With LAK ΔSCF on r2SCAN geometries, we obtain for an In atom (with a share of the trapped electrons; neighbours O at 2.14, 2.25, 2.26, 2.29 and 2.46 Å; nearest metal Zn at 2.69 Å; 1.94 Å from the defect) at an O vacancy (charge 0; the missing O was bonded to 1 In and 3 Zn; nearest metals Zn at 1.6 Å, Zn at 1.8 Å, In at 1.9 Å, Zn at 2.5 Å and Ga at 3.3 Å) in glassy InGaZnO$_{4}$ (remark: not checked against measurements; a learned potential made the glass) an In 3d core-level shift (CLS) from the mean In binding energy in the pristine film of -0.40 eV.